DFT results

compound & symmetry & case & theory & remark & result \\
\hline
ordered TaTe0.25Se1.75 & P3m1 & - & r2SCAN & doubtful: it includes the strain energy of another functional's geometry & ΔE_f -0.83 eV atom⁻¹ \\
zinc selenide & P3m1 & (0001) biaxial strain, ε_∥ = +3%, ε_⊥ = 0 & Stillinger-Weber (force field) & - & strain-induced change in total energy 19.52 meV atom⁻¹; average of the two in-plane principal stresses (tension taken as positive) 4.527 GPa \\
GaInPSb & R3m & - & PET-OMat-S (machine-learned potential) & - & lowest zone-center optical phonon frequency (negative if imaginary) 32.03 1/cm \\
H4SeY2 & R-3m & lattice fixed to that of Y2SH4 & HSEsol & without LO-TO splitting & top zone-centre optical mode 1308 1/cm \\
Pt4S3Se7Sn & P3m1 & - & rVV10 & - & V/N 21.9 Å³ per atom \\
bismuth phosphate & Cmcm & 4 GPa & r2SCAN & - & total (electronic + ionic) dielectric constant 47.4 \\
As8CaGa4Sr5 & C2 & - & HISS & - & V/N 26.4 Å³ per atom \\
LaGd2In & P4/mmm & - & r2SCAN & not the ground state & DOS near E_F (about ±0.2 eV) 0.870 states/eV per atom; ⟨v_F⟩ 3.177 10⁵ m/s; spin polarization ratio near the Fermi energy 4.81 %; maximum atom-resolved spin moment 7.336 μ_B \\
Cs2AgRhCl6 & Fm-3m & - & PET-MAD-S 1.6 (machine-learned potential) & without LO-TO splitting & top zone-centre optical mode 292 1/cm \\
zirconium molybdate & C2/c & [010] axis strained by -2.4%, remaining dimensions unchanged & r2SCAN & - & total (electronic + ionic) dielectric constant 13.2 \\
NSnV3 & Pm-3m & - & HSE06 & - & calculated band gap 0.00 eV \\
CuInSr & C2/m & - & r²SCAN+SOC & - & V/N 25.5 Å³ per atom \\